| Formula | Symmetry | Case | Theory | Remark | Result |
|---|---|---|---|---|---|
| YGaAl2N4 | Pm | - | r²SCAN | without LO-TO splitting | maximum zone-center phonon frequency (no LO-TO splitting) 754 cm⁻¹ |
| gadolinium ruthenium germanide (GdRu2Ge2) | No. 139 | -0.5% biaxial strain in the (001) plane | r2SCAN+rVV10 | - | calculated E_g 0.00 eV |
| barium chromium antimonide (BaCrSb2) | No. 139 | at 6 GPa | LAK | - | net magnetization 0.00 Bohr magnetons per atom |
| wurtzite CdSe | No. 186 | -0.8% biaxial strain in the (0001) plane | PBEsol | - | lowest zone-centre optic mode frequency (negative when imaginary) 30.42 cm⁻¹ |
| vanadium nickel silicide (V6NiSi) | No. 200 | - | MACE-MPA-0 (machine-learned potential) | - | compression modulus 164 GPa |
| Zr2Pb2N3Br3 | No. 25 | - | r²SCAN | - | DOS within ~0.2 eV of E_F 0.375 states/eV per atom |
| MgNa4Te2Cl2 | No. 139 | -1.5% uniaxial strain along [110] | PBE | - | average volume per atom 26.3 Å³ per atom |
| tungsten rhenium oxide (WReO6) | No. 123 | +1.5% biaxial strain in the (110) plane | PBE | - | average volume per atom 14.1 Å³ per atom |